Computed values

When the point defect Ta_Cd in cubic cadmium telluride (spin-polarized, total moment 0 μB at charge state +3 and 1 μB at charge state +2) is calculated with HISS (remark: such values missed their lab check), the relaxation energy (charge +3, from the geometry of charge +2) is 0.32 eV, the Huang Rhys factor (charge +3, from the geometry of charge +2) is 25, the effective phonon energy (charge +3, along the +3/+2 configuration coordinate) is 12 meV, the relaxation energy (charge +2, from the geometry of charge +3) is 0.35 eV, the Huang Rhys factor (charge +2, from the geometry of charge +3) is 25 and the effective phonon energy (charge +2, along the +3/+2 configuration coordinate) is 13 meV.

We ran hybrid DFT (HSE06) on As on Si's site next to interstitial Ni in diamond cubic Si (Fd-3m) (net spin 0 μB at charge +1 and 1 μB at charge 0) (remark: the pair isn't bound at some charges; depends on the cell's size; such values missed their lab check) and found that its relaxation energy (charge +1, from the geometry of charge 0) is 0.01 eV, its Huang Rhys factor (charge +1, from the geometry of charge 0) is 0.56, its effective phonon energy (charge +1, along the +1/0 configuration coordinate) is 20 meV, its relaxation energy (charge 0, from the geometry of charge +1) is 0.01 eV, its Huang Rhys factor (charge 0, from the geometry of charge +1) is 0.53 and its effective phonon energy (charge 0, along the +1/0 configuration coordinate) is 20 meV.

When the point defect V_Si in zircon-type ZrSiO4 (net spin moment: 0 μB for charge -2, 1 μB for charge -3, metastable defect configuration for charge -3) is calculated with hybrid DFT (HSE06) (remark: one charge is never the lowest (negative U); such values missed their lab check), the relaxation energy (charge -2, from the geometry of charge -3) is 0.99 eV, the Huang Rhys factor (charge -2, from the geometry of charge -3) is 24, the effective phonon energy (charge -2, along the -2/-3 configuration coordinate) is 33 meV, the relaxation energy (charge -3, from the geometry of charge -2) is 0.90 eV, the Huang Rhys factor (charge -3, from the geometry of charge -2) is 23 and the effective phonon energy (charge -3, along the -2/-3 configuration coordinate) is 30 meV.

We ran hybrid DFT (HSE06) on the point defect W_Al in wurtzite aluminum nitride (No. 186) (spin-polarized, total moment 1 μB at charge state +2 and 2 μB at charge state +1) (remark: such values missed their lab check) and found that its relaxation energy (charge +2, from the geometry of charge +1) is 0.80 eV, its Huang Rhys factor (charge +2, from the geometry of charge +1) is 16, its effective phonon energy (charge +2, along the +2/+1 configuration coordinate) is 43 meV, its relaxation energy (charge +1, from the geometry of charge +2) is 0.79 eV, its Huang Rhys factor (charge +1, from the geometry of charge +2) is 16 and its effective phonon energy (charge +1, along the +2/+1 configuration coordinate) is 42 meV.

We ran HISS on the V_C–F_C pair in 4H-silicon carbide (No. 186) (C h site and C k site, spin polarization 1 μB at q=+2, 0 μB at q=+1, metastable atomic arrangement at q=+2) (remark: it has rearranged away from the named sites; such values missed their lab check) and found that its relaxation energy (charge +2, from the geometry of charge +1) is 0.75 eV, its Huang Rhys factor (charge +2, from the geometry of charge +1) is 20, its effective phonon energy (charge +2, along the +2/+1 configuration coordinate) is 34 meV, its relaxation energy (charge +1, from the geometry of charge +2) is 0.69 eV, its Huang Rhys factor (charge +1, from the geometry of charge +2) is 17 and its effective phonon energy (charge +1, along the +2/+1 configuration coordinate) is 37 meV.

When Sc on Al's site in alpha-Al2O3 (R-3c) (net spin 0 μB at charge 0 and 1 μB at charge -1) is calculated with DFT (r2SCAN) (remark: such values missed their lab check), the relaxation energy (charge 0, from the geometry of charge -1) is 1.09 eV, the Huang Rhys factor (charge 0, from the geometry of charge -1) is 14, the effective phonon energy (charge 0, along the 0/-1 configuration coordinate) is 70 meV, the effective phonon energy (charge -1, along the 0/-1 configuration coordinate) is 66 meV and the emission width at 0 K (hole capture at charge -1) is 0.72 eV.

When the point defect K_Ge in diamond-cubic germanium (No. 227) is calculated with r²SCAN with HSE06 band edges (remark: an unsure finite-size correction; a charge may not be stable; not converged with the cell's size; unreliable, as a larger cell changes the relaxation energy greatly; this method missed its lab check on levels), the relaxation energy (hole capture at charge -2) is 0.18 eV.

When the point defect Re_Ti in rutile titanium dioxide (spin-polarized, total moment 0 μB at charge state +3 and 1 μB at charge state +2) is calculated with DFT (r2SCAN) (remark: depends on the cell's size; from an extrapolated curve; such values missed their lab check), the relaxation energy (charge +2, from the geometry of charge +3) is 0.81 eV and the Huang Rhys factor (charge +2, from the geometry of charge +3) is 21.

We ran HISS on the Si_Ga–N_O pair in InGaZnO4 (IGZO) (No. 10) (cation-ordered model, O sublattice site surrounded by 2 Ga + 2 Zn at 2.03 Å on average, spin moment 0 μB at charge +2 and 1 μB at charge +1, higher-energy local minimum at charge +2) (remark: a lower electronic state was found; from an extrapolated curve; such values missed their lab check) and found that its relaxation energy (charge +1, from the geometry of charge +2) is 5.23 eV.

We ran HISS on rhenium incorporated on the tin sublattice in rutile SnO₂ (μ_tot(q = +3) = 0 μB, μ_tot(q = +2) = 1 μB) (remark: such values missed their lab check) and found that its relaxation energy (charge +3, from the geometry of charge +2) is 1.02 eV, its Huang Rhys factor (charge +3, from the geometry of charge +2) is 26, its effective phonon energy (charge +3, along the +3/+2 configuration coordinate) is 33 meV, its relaxation energy (charge +2, from the geometry of charge +3) is 1.06 eV, its Huang Rhys factor (charge +2, from the geometry of charge +3) is 27 and its effective phonon energy (charge +2, along the +3/+2 configuration coordinate) is 34 meV.

When the point defect Cr_B in zinc blende boron phosphide (No. 216) is calculated with r²SCAN with HSE06 band edges (remark: unreliable, as a larger cell changes the relaxation energy greatly; this method missed its lab check on levels), the relaxation energy (hole capture at charge 0) is 0.31 eV.

We ran DD-r²SCAN on Zn on Ga's site next to a vacancy of Ga in zinc-blende GaAs (F-43m) (net spin 1 μB at charge -1 and 0 μB at charge -2) (remark: the same atoms are lower as another defect; the spin is unsure; the pair isn't bound at some charges; from an extrapolated curve; such values missed their lab check) and found that its relaxation energy (charge -1, from the geometry of charge -2) is 0.15 eV and its Huang Rhys factor (charge -1, from the geometry of charge -2) is 12.